DFT results

monoclinic BaO₃Pd (C2/m)
functional: PBEsol
remark: doubtful
hole mass (harmonic mean over directions): 2.256 m_e

Y2AlGaO6 (P21/c)
functional: PBEsol
hole mass (harmonic mean over directions): 1.155 m_e
shear modulus (Hill average): 101.1 GPa
Young's modulus (Hill average): 259.5 GPa
highest zone-centre vibration of the computed cell: 683.6 cm⁻¹
energy of mixing from YGaO3 and YAlO3 in the Pnma structure: 3.731 meV/atom
Poisson's ratio (Hill average): 0.283

tetragonal AgAlS₄Zn₂ (I-42m)
functional: optB86b-vdW
hole mass (harmonic mean over directions): 0.566 m_e

rhombohedral NaRhSe₂ (R3m)
functional: TASK
hole mass (harmonic mean over directions): 1.498 m_e

InAsO4 (Cmcm)
functional: PBEsol
hole mass (harmonic mean over directions): 1.667 m_e
shear modulus (Hill average): 39.91 GPa
Young's modulus (Hill average): 101.9 GPa
Poisson's ratio (Hill average): 0.277
longitudinal speed of sound in a polycrystal: 4.932 km/s

rhombohedral AlO₆Sc₃ (R3)
functional: HLE16
remark: doubtful
hole mass (harmonic mean over directions): 2.028 m_e

Zn2SiO4 (I-42m)
functional: r2SCAN
hole mass (harmonic mean over directions): 1.758 m_e

tetragonal AgNO₄Zn (I-4)
functional: PBEsol
hole mass (harmonic mean over directions): 2.789 m_e

MgCdAg2Sc2Te6 (P1)
functional: PBEsol
remark: doubtful
hole mass (harmonic mean over directions): 0.923 m_e

monoclinic MgO₂V (C2/m)
functional: r2SCAN
remark: doubtful
hole mass (harmonic mean over directions): 3.063 m_e

monoclinic Mg₅S₂SeTe₂ (Cm)
functional: PBEsol
hole mass (harmonic mean over directions): 0.662 m_e
highest zone-centre vibration of the computed cell: 343.8 cm⁻¹

rhombohedral CdS₃Se₂Zn₄ (R3m)
functional: vdW-DF2
hole mass (harmonic mean over directions): 0.254 m_e